Q: What does r²SCAN give for Au substituting for Dy in C-type Dy₂O₃ (Wyckoff position 24d, coordinated by 6 O at an average distance of 2.28 Å) (remark: this charge state isn't settled)?
A: The nearest-neighbour Au–O distance, charge state +3 is 2.02 Å and the Au dopant offset from the lattice site at q = +3 is 0.80 Å.

Q: What does DD-RSH-CAM give for Au substituting for La (AuLa) in rhombohedral lanthanum aluminum oxide?
A: The nearest-neighbour Au–O distance, charge state +2 is 1.97 Å, the Au dopant offset from the lattice site at q = +2 is 0.80 Å, the nearest-neighbour Au–O distance, charge state +1 is 2.01 Å, the Au dopant offset from the lattice site at q = +1 is 0.89 Å, the nearest-neighbour Au–O distance, charge state 0 is 2.03 Å and the Au dopant offset from the lattice site at q = 0 is 0.77 Å.

Q: What does r²SCAN give for an Au interstitial defect (Auᵢ) in HfO₂ (hafnium dioxide) (space group P4₂/nmc) (remark: this charge state isn't settled)?
A: The nearest-neighbour Au–O distance, charge state -3 is 2.44 Å.